Calculations on CsTlIn2Cl4 in P2/m with PBEsol (remark: without LO-TO splitting) yield a highest optical phonon frequency at Γ of 157 cm-1.

With r²SCAN+rVV10, we obtain for tetragonal PNbO4 in I41/a a computed E_g of 0.0 eV.

Calculations on rhombohedral CsTlO2 in R3m with SOGGA yield a harmonic average of the effective mass of holes over crystal directions of 1.548 m_e.

Calculations on tetragonal TiCo2Ga in I4/mmm with PBEsol yield a near-Fermi-level density of states (DOS, window half-width ≈ 0.4 eV) of 0.579 states/eV per atom, a near-E_F spin polarization of 39.08 % and a maximum atom-resolved spin moment of 0.579 μ_B.